{"compound": "N1 Nb1 O1", "space_group": "I4_1md, #109", "system": "(110) surface, 5.6 Å thin film", "method": "PBEsol", "conduction band minimum below the vacuum level [eV]": 4.58}
{"compound": "ordered SnS1.5Te0.5", "space_group": "Imm2, #44", "method": "PBE", "mean density of states in a window of roughly ±0.4 eV centred on EF [states/eV per atom]": 0.170}
{"compound": "In3 S1 Se2", "space_group": "Cm, #8", "method": "PBE+D3(BJ)", "ΔHf [eV/atom]": -0.52}
{"compound": "Li2ReCl6", "system": "sheet", "method": "PBE", "conduction band minimum below the vacuum level [eV]": 5.30}